compound, case, theory, remark, result, measured
PtSi(110)/Si(111) contact with Ga dopant atoms on interfacial Si sites, 1.3×10¹⁴ per cm², HSE06, an idealized interface; the same calculation in r2SCAN failed its lab check, electron SBH 0.65 eV; p-type Schottky barrier height 0.50 eV, -
film of Ag3Sn (100) on ZnSiO3 (100), -, r2SCAN+rVV10 with HSE06 band edges, this method failed a lab check: a barrier's change between two metals on one substrate, electron injection barrier 2.33 eV; hole injection barrier 3.22 eV, -
V2Ga5 on ZnO(0001), -, r2SCAN with HSE06 band edges, this method failed its lab check, electron injection barrier 0.18 eV; hole injection barrier 2.32 eV, -
Ag3Sb/6H-SiC (0001) Schottky contact, -, r2SCAN with HSE06 band edges, this method failed its lab check, electron injection barrier 1.22 eV; hole injection barrier 1.69 eV, -
Mg on ZnSe(110), -, r2SCAN with HSE06 band edges, this method failed a lab check: a barrier's change between two contacts on one III–V crystal; this method failed a lab check: a barrier's change between two nitrides or other such compounds on Si or Ge, electron injection barrier 0.47 eV; hole injection barrier 1.82 eV, Mg on ZnSe: Schottky barrier for electrons = 0.7 eV (300 K)
VIr/diamond (100) Schottky contact, -, r2SCAN with HSE06 band edges, this method failed its lab check, electron injection barrier 3.91 eV; hole injection barrier 1.39 eV, -
CoSi/AlGaAs2 (110) Schottky contact, -, r2SCAN with HSE06 band edges, this method failed a lab check: a barrier's change between two contacts on one III–V crystal; this method failed a lab check: a barrier's change between two nitrides or other such compounds on Si or Ge, electron injection barrier 1.00 eV; hole injection barrier 0.74 eV, -
Zr6FeAl2/3C-SiC (100) Schottky contact, -, r2SCAN with HSE06 band edges, this method failed its lab check, electron injection barrier 0.30 eV; hole injection barrier 1.92 eV, -
"Hf3Si2/Si (100) Schottky contact, with Er segregation", -, r2SCAN with HSE06 band edges, this method failed its lab check; 4f levels left out, electron injection barrier 0.21 eV; hole injection barrier 0.91 eV, -
a-Hf0.7Sm0.3O1.85/GaN, -, r2SCAN with hybrid band edges, a learned potential made the glass; this method failed a lab check: barrier for electrons; 4f levels left out, CBO (insulator − the semiconductor) 1.946 eV, -
F as an interstitial at the interface of TiSi(001) on Si(111), 1.95×10¹⁴ per cm², HSE06, another sort of site lies lower; an idealized interface; the same calculation in r2SCAN failed its lab check, electron SBH 0.07 eV; p-type Schottky barrier height 1.08 eV, -
film of V2AlC (0001) on SnO2 (101), -, r2SCAN+rVV10 with HSE06 band edges, this method failed a lab check: a barrier's change between two metals on one substrate, electron injection barrier -0.19 eV; hole injection barrier 3.04 eV, -
I41/amd YSi2(001) on P-3m1 BaMg2P2(10-11), -, r2SCAN+rVV10 with HSE06 band edges, this method failed a lab check: a barrier's change between two metals on one substrate, electron injection barrier 0.40 eV; hole injection barrier 1.35 eV, -
film of PtSb (10-10) on Hg2GeSe4 (210), -, r2SCAN+rVV10 with HSE06 band edges, this method failed a lab check: a barrier's change between two metals on one substrate, electron injection barrier 0.29 eV; hole injection barrier 0.83 eV, -
Pm-3m LiTl(110) on R-3c RhF3(01-12), -, r2SCAN+rVV10 with HSE06 band edges, this method failed a lab check: a barrier's change between two metals on one substrate, electron injection barrier 1.37 eV; hole injection barrier 1.83 eV, -
film of ThTe (110) on Na2O (110), -, r2SCAN+rVV10 with HSE06 band edges, this method failed a lab check: a barrier's change between two metals on one substrate, electron injection barrier -0.22 eV; hole injection barrier 3.82 eV, -